optB88-vdW//rev-vdW-DF2 predicts that the reaction 3 AlH3(N(CH3)3)(g) + 2 MoOF4(g) → Mo(s) + MoO2F2(g) + 3 AlHF2(g) + 3 N(CH3)3(g) + 3 H2(g) (remark: this method missed its lab check, putting depositions too far uphill) has a reaction energy (electronic) of -4.28 eV, a ΔG at 200 °C with each gas at 1 bar of -7.92 eV, a ΔG at 300 °C with each gas at 1 bar of -8.61 eV and a ΔG at 400 °C with each gas at 1 bar of -9.31 eV. transition-state theory on ωB97M-V//PBE0-D3(BJ) predicts that the gas-phase reaction Ge(NMe2)4 → GeH(NMe2)3 + MeN=CH2 (remark: not checked against measurements) has a common logarithm of the unimolecular rate coefficient in the high-pressure limit (s⁻¹), 200 °C of -20.7, a common logarithm of the unimolecular rate coefficient in the high-pressure limit (s⁻¹), 300 °C of -14.6 and a common logarithm of the unimolecular rate coefficient in the high-pressure limit (s⁻¹), 400 °C of -10.3. DFT (r2SCAN) predicts that an In atom (bonded to 5 O; 2.23 Å from the defect) at an O vacancy (charge +2; the missing O was bonded to 4 In; nearest metals In at 2.2 Å, In at 2.4 Å, In at 2.4 Å, In at 2.7 Å and In at 4.0 Å) in amorphous In2O3 (remark: not checked against measurements; a learned potential made the glass; without the cell's charged background, about 0.2 eV higher per unit of positive charge; with the core hole its sign may differ) has an initial-state In 1s core-level shift (CLS) from the mean In binding energy in the defect-free film of 0.10 eV and an In 1s binding energy shift without final-state effects, relative to the same atom in the absence of the defect of -0.04 eV. DFT (PBEsol) predicts that Si (space group Fd$\bar{3}$m) (compression ∥ [100], all other σ$_{ij}$ = 0) (remark: not checked against measurements) has a theoretical compressive strength at the first true-stress peak of 9.80 GPa and an engineering compressive strain at the ideal compressive strength of 16 %. r2SCAN+rVV10 predicts that a perovskite cell of 8 SrTiO$_{3}$ units with co-substitution of 3 Sr by Y and 3 Ti by Al (SG P1, 1 SQS cell, unstressed, pc axes a ≤ b ≤ c) (remark: this method missed its lab check; the cell is polar, so this may be a frozen ferroelectric's response; omits the quantum motion that keeps real SrTiO3 non-polar) has a soft-mode wavenumber along a of 91 cm-1, a soft-mode frequency along the b axis of 62 cm-1, a c-axis soft-mode frequency of 207 cm-1, a fraction of the a-axis ionic permittivity due to the soft mode of 0.36, a soft-mode fraction of the ionic dielectric constant along b of 0.16 and a soft-mode share of the c-axis lattice permittivity of 0.13. RPBE on r2SCAN geometries predicts that Mo at an Ta site in a-Ta$_{36}$Si$_{14}$N$_{50}$ (site-averaged) (remark: not checked against measurements; a learned potential made the glass; only 1 site gave a value; sites were chosen for an easy hop of the host's atom) has an attractive interaction energy with a neighbouring Ta vacancy (negative if repulsive) of -0.76 eV. DFT (PBEsol) predicts that P21/c-phase HfO$_{2}$ with 12.5% of the cation sites taken by Y and 6.25% of the anion sites taken by F (zero pressure, one Hf$_{28}$Y$_{4}$O$_{60}$F$_{4}$ SQS) (remark: not checked against measurements) has a shortest axis of the pseudocubic unit cell of 5.159 Å, an intermediate pseudocubic lattice parameter of 5.198 Å and a largest pseudocubic lattice parameter of 5.315 Å. scalar-relativistic ωB97M-V predicts that an isolated pair of neutral Fe and In atoms (lowest electronic state found, relative to the separate atoms) (remark: not checked against measurements) has an E$_{int}$ at R = 0.3 Å of 8110.5 eV, an E$_{int}$ at R = 0.35 Å of 5463.0 eV, an E$_{int}$ at R = 0.4 Å of 3810.2 eV, an E$_{int}$ at R = 0.45 Å of 2749.8 eV, an E$_{int}$ at R = 0.5 Å of 2013.3 eV and an E$_{int}$ at R = 0.6 Å of 1067.7 eV. DFT (r2SCAN) predicts that an O atom (neighbours Zn at 1.98 Å (which has 4 O), Zn at 2.00 Å (4 O), In at 2.09 Å (5 O), Zn at 2.16 Å (5 O); 2.48 Å from the defect) at interstitial H (charge -1; as H on metal; nearest metals Zn at 1.5 Å, Zn at 1.9 Å, Zn at 2.3 Å, In at 2.7 Å and Zn at 3.3 Å) in amorphous In-Ga-Zn oxide (In:Ga:Zn = 2:1:2) (remark: such values missed their lab check; a learned potential made the glass; usually not the lowest form at this charge; includes a lasting rearrangement of the glass; the sign means little, as η is near 1) has a ¹⁷O quadrupole coupling constant (C_Q) of 3.36 MHz and an EFG tensor asymmetry of 0.96. r2SCAN-D4//ωB97X-D3(BJ) gives an oxidative-addition intermediate for PtCl2(CO)(g) + SiH4(g) → PtH(SiH3)Cl2(CO)(g) (spin multiplicity 1, containing both the breaking and the forming bonds) (remark: not checked against measurements) an enthalpy minus the summed enthalpies of the isolated reactants, all at 298 K of -84.8 kJ/mol. DFT (r2SCAN) gives ruthenium in an interstitial position in cuprite (Cu$_{2}$O) (remark: the guest may have taken a host atom's site) a net atomic charge of Ru from Bader analysis, defect charge state 0 of 0.41 e. DFT (r2SCAN) gives C on B's site in BN (space group F-43m) (charge -1) (remark: such values missed their lab check, which had only other elements) a B 1s E$_{B}$(defective) − E$_{B}$(pristine) in the initial-state picture for an atom 4.1 Å from the defect centre of -0.89 eV and a B 1s E$_{B}$(defective) − E$_{B}$(pristine) in the initial-state picture for an atom 4.5 Å from the defect centre of -0.91 eV. r2SCAN+rVV10 gives a single Mo adatom on the Ta_0.75Au_0.25 top layer of Ta(110) (remark: the added element's arrangement is assumed) a shortest distance to an Ta atom at the transition state of the lowest-barrier hop of 2.39 Å, a Δz from the clean surface's topmost atom, at the saddle point of the hop with the lowest activation energy of 1.88 Å, a Bader charge at the transition state of the lowest-barrier hop of -0.02 e and a Hirshfeld spin moment (absolute value) of the diffusing adatom at the top of the lowest hopping barrier of 2.20 μB. RPBE//rev-vdW-DF2 predicts that H(ads) as an atomic adsorbate on Si-terminated CoSi$_{2}$(111) (remark: the same calculation in rev-vdW-DF2 missed its lab check) has a H$_{2}$(g)-referenced formation energy of -0.27 eV. r2SCAN+rVV10 predicts that an adatom of Pd on free-standing monolayer 2H-MoS2 (remark: such values missed their lab check) has an ε(1+/0) − E$_{v}$ of -0.19 eV, an E$_{c}$ − ε(1+/0) of 1.95 eV and a CTL (+1/0) w.r.t. vacuum of -6.35 eV. DFT (r2SCAN) gives an unsupported (001) film with a thickness of 0.75 nm, made of TiSi (space group Pnma) (12-atomic-layer slab, Si/Ti-terminated on both sides with an as-cut spacing of 1.13 Å to the next Si/Ti layer, transport along [010] at 300 K) (remark: not checked against measurements; very sensitive to the Fermi level) a G$_{ball}$/W (ΔE$_{F}$ = -0.2 eV) of 5.46 G₀/nm, a G$_{ball}$/W (ΔE$_{F}$ = -0.1 eV) of 4.49 G₀/nm, a G$_{ball}$/W (ΔE$_{F}$ = +0.1 eV) of 2.50 G₀/nm and a G$_{ball}$/W (ΔE$_{F}$ = +0.2 eV) of 3.51 G₀/nm. DFT (r2SCAN) gives carbon in an interstitial position in beta-Si$_{3}$N$_{4}$ (space group P6$_{3}$/m) (net magnetization 1 μB (q = +1), 2 μB (q = 0), metastable geometry for q = +1) (remark: a lower electronic state was found; one vibration describes it poorly; such values missed their lab check) an effective vibrational energy ħΩ of the charge +1 state along the +1/0 configuration coordinate of 96 meV, a Huang–Rhys factor in charge state 0, starting from the geometry of charge state +1 of 35 and an effective vibrational energy ħΩ of the charge 0 state along the +1/0 configuration coordinate of 74 meV. PBE0-D3(BJ)//ωB97X-D3(BJ) gives gaseous Ga(iPr)3 (name: triisopropylgallium) (remark: not checked against measurements) an ionization energy (adiabatic) of 7.25 eV, an electron affinity (adiabatic) of 0.16 eV and a VDE of the anion of 0.85 eV. optB88-vdW//rev-vdW-DF2 gives CH$_{3}$CCH/Ru(10$\bar{1}$1) (remark: the same calculation in rev-vdW-DF2 missed its lab check) a surface binding energy of the adsorbate, E$_{b}$ (negative if bound) of -3.14 eV and a formation energy relative to CH$_{4}$(g) and H$_{2}$(g) of 1.63 eV. ωB97M-V//ωB97X-D3(BJ) predicts that electron ionization of gaseous BH$_{3}$(PH$_{3}$) with neutral loss of BH$_{3}$ to leave PH$_{3}$⁺ and 2 free electrons (remark: not checked against measurements) has a 0 K thermochemical threshold energy of 10.75 eV. transition-state theory on r2SCAN+rVV10 gives the reaction [C2H5O]* + MoCl5 → Cl* + [C2H5O]MoCl4 at a full inhibitor layer of ethanol (bound by EtOH + OH* → C2H5O* + H2O; 4.1 per nm²), less one molecule per cell, on amorphous TiO$_{2}$ with 4.1 OH per 100 Å² of surface (1.46 nm² supercell, gas pressure 10 Pa) (remark: not checked against measurements; from a constrained structure, not a true saddle; one patch of a glass that a learned potential made; the adsorbed product is only the whole precursor, with a bridging ligand; the products lie above the transition state; with estimated vibrations) a log10 of the site-normalized net reaction rate in s⁻¹ at 250 °C, with competing channels neglected of 4.1, a log10 of the site-normalized net reaction rate in s⁻¹ at 400 °C, with competing channels neglected of 4.1 and a log10 of the site-normalized net reaction rate in s⁻¹ at 550 °C, with competing channels neglected of 3.8. DFT (r2SCAN) predicts that trivalent Si center back-bonded to two Si atoms and one O atom near the Si(001)/HfSiO$_{4}$ interface (0.7 Å into the Si from interface 1, the upper (001) face of Si against HfSiO4, total charge 0, reaction: Si• + H2 → Si-H + H) (remark: one path at one site in one model; the released atom ends up bonded, not free; the same calculation in HSE06 missed its lab check) has an activation energy of the forward reaction of 0.63 eV. ωB97M-V//ωB97X-D3(BJ) gives gaseous ZrCl2(OH)⁻ (anion of: dichloro(hydroxo)zirconium) a ground-state multiplicity of 1. ωB97M-V//r2SCAN+rVV10 gives SiH2(NHtBu)2 adsorbed on Si0.5Ge0.5(100)-(2×1), with one Cl on each dimer atom (associative (non-dissociative) adsorption at 0.41 nm⁻²) (remark: not checked against measurements; one random arrangement of the alloy) an adsorption energy, negative when adsorption is favourable of -0.56 eV. DD-PBE0 predicts that H_i defect in amorphous Ga-Zn oxide, cation ratio Ga:Zn = 1:2 (model 6 (156 atoms/cell), Fermi level at E$_{C}$, reservoir ½H$_{2}$) (remark: a learned potential made the glass; the activation energy is too high, to judge by measurements; a lower path may be missing) has a ΔE$_{f}$(min) + ΔE$_{m}$(long-range) for charge state +1 of 1.31 eV. DFT (PBEsol) predicts that Nd-doped layered hexagonal GaN (33.3% of cation sites, layers held flat) (zero pressure, one Ga$_{32}$Nd$_{16}$N$_{48}$ SQS) (remark: not checked against measurements) has a cell parameter a of 3.577 Å and a unit-cell dimension along the c axis of 5.066 Å. TASK gives a vacant O site with 2 N occupying 2 adjacent O sites, near the amorphous HfO$_{2}$/amorphous In$_{2}$O$_{3}$ interface (0.0 Å into the a-HfO$_{2}$ from interface 1) (remark: one site in one model; a metastable level in HSE06; the defect moves or rebonds away from this site; includes a wider rearrangement of the stack; the same calculation in HSE06 missed its lab check) a +1/0 trap level above the valence band edge of amorphous In$_{2}$O$_{3}$ of 1.14 eV. collision-limit rate theory on ωB97M-V//ωB97X-D3(BJ) predicts that the homogeneous gas-phase protolytic reaction between ScBr$_{3}$ and HCl producing ScBr$_{2}$Cl and HBr (remark: this method missed its lab check on rates; no saddle was found, and the real rate may be far lower) has an upper bound on log10(reaction probability per collision) at 100 °C (high-pressure limit) of -0.1, an upper bound on log10(reaction probability per collision) at 200 °C (high-pressure limit) of -0.1, an upper bound on log10(reaction probability per collision) at 300 °C (high-pressure limit) of -0.1 and an upper bound on log10(reaction probability per collision) at 400 °C (high-pressure limit) of -0.1. rev-vdW-DF2 gives the reaction BHCl2* → BCl2* + H* on Cu(111) a length of the breaking B-H bond in the transition state of 1.92 Å, a magnitude of the TS imaginary frequency with the slab atoms held fixed of 737 cm-1, a Bader charge on the adsorbate in the transition state (net) of -0.39 e and a zero-point energy correction to the forward activation energy of -0.12 eV. ωB97M-V//ωB97X-D3(BJ) gives gaseous NiMe2 (name: dimethylnickel) (remark: a ground state's spin is unsure) a ΔE$_{relax}$ (anion, neutral geometry → anion geometry) of -0.38 eV. hybrid DFT (HSE06) predicts that interstitial H at the interfaces of SiO$_{2}$ with both polar surfaces of 4H-SiC (2.4 Å into the 4H-SiC from interface 2, the C face, (000-1), of 4H-SiC against SiO2, bonded to 1 C + 1 Si at charge +1, bonded to 1 C at charge -1, Fermi level at the VBM of 4H-SiC, against H2 molecules) (remark: one site in one model; not checked against measurements) has an E$_{f}$ (q = +1) of 0.16 eV, an E$_{f}$ (q = 0) of 0.52 eV and an E$_{f}$ (q = -1) of 2.60 eV. rev-vdW-DF2 gives P adatom layer on the Si-terminated (112) face of tetragonal-phase MoSi$_{2}$ (1.24 nm² of surface per periodic cell) (remark: the surface itself rearranges; lies above a mixture of thinner and denser layers in rev-vdW-DF2) a WF at 9.7 per nm² of 5.21 eV and an average net Bader charge on each adsorbate at 9.7 nm^-2 of -0.77 e.